Simulation summary

Al3Sc (space group Pm-3m), randomly placed Cl atoms on Al sites, 2.9 per 100 lattice sites, or 4% of the Al sites / GGA-PBEsol / typical distance from Cl to the nearest Cl 4.38 Å / typical distance from Cl to the nearest Sc 2.68 Å / typical distance from Cl to the nearest Al 2.54 Å / typical distance from Sc to the nearest Sc 4.06 Å / typical distance from Sc to the nearest Al 2.86 Å / typical distance from Al to the nearest Al 2.84 Å